Q: What does HSE06+D3(BJ) give for a 2D sheet of monoclinic HfTiSnS6 (Cm, No. 8) (3 layers)?
A: The theoretical smallest direct gap is 1.693 eV.

Task: estimate the PBEsol result for tetragonal Ta5Nb4Pt(101) (P4/mmm, No. 123) (9.6 Å film).
Answer: surface energy 2.82 J/m2

Q: What does mBEEF give for a neutral Nb vacancy (site 1 of 5) in Nb14MoRh (P4/mmm) (32-atom cell, from the pure elements) (remark: doubtful: it includes the strain energy of another functional's geometry)?
A: The formation energy is 3.20 eV.

Q: What does optB88-vdW give for the neutral barium vacancy (site 1 of 2) in trigonal Ba3LaSn2O9 (P-3m1, No. 164) (30-atom cell)?
A: The density of states within about 0.4 eV of the Fermi level is 0.812 states/eV per atom.

Q: What does PBEsol give for the neutral germanium vacancy in tetragonal CaPdRhGe2 (I-4m2, No. 119) (25-atom cell, from the pure elements)?
A: The formation energy is 2.20 eV.

Task: estimate the HSE06 result for monoclinic MnCoPt6Pd2Ni2 (Pm, No. 6).
Answer: theoretical band gap 0.00 eV

Task: estimate the PBEsol result for hR24-WB3 (R-3m).
Answer: density of states within about 0.4 eV of the Fermi level 0.105 states/eV per atom

Q: What does PBEsol give for the (110) surface of MgTiCuIn (P4mm) (4.3 Å film)?
A: The theoretical band gap is 0.00 eV.

Q: What does PBEsol give for Hf substituting for Zr in CrTi2ZrN4 (P4/mmm) (1 in 4)?
A: The density of states within about 0.4 eV of the Fermi level is 0.425 states/eV per atom, the spin polarisation near the Fermi level is 3.81 %, the net spin moment of the cell is 9.346 μB and the largest spin moment on one atom is 2.244 μB.

Task: estimate the r²SCAN+SOC result for the neutral silicon vacancy (site 3 of 5) in trigonal Sn5Ge2Si5 (P3m1, No. 156) (36-atom cell).
Answer: density of states within about 0.4 eV of the Fermi level 0.180 states/eV per atom

Task: estimate the PBEsol result for tetragonal Zr2Al3 (P4/m, No. 83).
Answer: volume 18.2 Å³/atom

Q: What does r2SCAN give for the neutral manganese vacancy in orthorhombic Ba2MnS3 (Pnma, No. 62) (48-atom cell, from the pure elements) (remark: not the ground state)?
A: The formation energy is 3.54 eV.

Task: estimate the PBEsol result for a (11-20) film of Ni2Ga2Al (about 8 Å thick (on the ordered crystal's own axes), with Sn for the outermost Al).
Answer: mean distance to the nearest neighbour 2.400 Å, height between the outermost atoms 6.839 Å and distance from a replaced site to the nearest atom of the rest of the film 2.512 Å

Q: What does HSE06 give for rhombohedral SrCa2Zn2Si2 (R-3m, No. 166)?
A: The density of states within about 0.2 eV of the Fermi level is 0.234 states/eV per atom.

Task: estimate the HSE06 result for As substituting for Sb in Ca2ScSbO6 (P21/c) (1 in 4) (remark: doubtful: it includes the strain energy of another functional's geometry).
Answer: substitution energy 0.89 eV

Q: What does PBEsol give for Al2BiSbO8 (Cmmm)?
A: The lowest optical phonon at the zone centre (negative if imaginary) is 99.59 cm⁻¹.

Q: What does HSE12 give for monoclinic Cs2Hg2Br2I3Cl (Pm, No. 6)?
A: The theoretical band gap is 3.49 eV.

Task: estimate the HSE06+D3(BJ) result for bromine on the sulfur site (site 5 of 8) in rhombohedral TaNb2WS8 (R3m, No. 160) (1 in 24).
Answer: substitution energy -0.11 eV

Q: What does HSE06 give for the neutral rubidium self-interstitial in orthorhombic RbTe (Pbam, No. 55) (32-atom cell, Te-rich) (remark: doubtful: it includes the strain energy of another functional's geometry)?
A: The formation energy is 3.70 eV.

Task: estimate the HSE06 result for Sc substituting for Al (site 1 of 2) in YInAl4N6 (Cm) (1 in 12).
Answer: theoretical widest gap near the Fermi level 3.541 eV and theoretical gap between filled and empty levels 3.541 eV

Q: What does HSE06 give for bismuth on the selenium site in orthorhombic Na3NbS2Se2 (Fmm2, No. 42) (1 in 8) (remark: doubtful: it includes the strain energy of another functional's geometry)?
A: The substitution energy is 3.15 eV.

Q: What does HSE06 give for tetragonal Ag4Cu(100) (P4/nmm, No. 129) (5.7 Å film) (remark: doubtful: it includes the strain energy of another functional's geometry)?
A: The surface energy is 0.94 J/m2.

Task: estimate the PBEsol result for monoclinic SrTa2O6(010) (C2/m, No. 12) (5.8 Å film).
Answer: electron affinity 2.77 eV

Task: estimate the HSE06 result for cubic CsRbNb2N4 (F-43m, No. 216).
Answer: volume 21.6 Å³/atom

Task: estimate the TPSS result for cubic MgS2 (Pa-3, No. 205) (remark: doubtful: it includes the strain energy of another functional's geometry).
Answer: formation energy -1.03 eV/atom

Q: What does SCAN+rVV10 give for cadmium on the magnesium site in monoclinic MgRh3B (C2, No. 5) (1 in 6) (remark: doubtful: it includes the strain energy of another functional's geometry)?
A: The substitution energy is 1.10 eV.

Q: What does optB88-vdW give for tetragonal VMoO5 (P4/n, No. 85)?
A: The theoretical widest gap near the Fermi level is 1.631 eV and the theoretical gap between filled and empty levels is 0.000 eV.
Measurements on it find an optical gap of 0.9 eV (direct allowed extrapolation, lower of two edges, photoacoustic spectroscopy).

Task: estimate the PBEsol result for Ti substituting for V in Ta2Nb3VC3 (P3m1) (1 in 4).
Answer: substitution energy -0.44 eV

Task: estimate the PBEsol result for a neutral bismuth antisite on the iridium site in trigonal Ir2BiO6 (P-31m, No. 162) (27-atom cell, from the pure elements) (remark: not the ground state; doubtful).
Answer: formation energy -0.86 eV

Q: What does r2SCAN give for tetragonal CaYSe2F(100) (P4/nmm, No. 129) (4.0 Å film)?
A: The ionization potential is 5.47 eV.

Task: estimate the BLYP result for the (110) surface of IrGaGe2 (Cmcm) (3.6 Å film) (remark: doubtful).
Answer: density of states within about 0.2 eV of the Fermi level 0.347 states/eV per atom

Task: estimate the r²SCAN+D4 result for a neutral Li interstitial in NaSrAs (F-43m) (24-atom cell) (remark: doubtful: the moment doesn't fit the electron count, so bands are partly filled on this k-mesh).
Answer: net spin moment of the cell 0.810 μB and largest spin moment on one atom 0.020 μB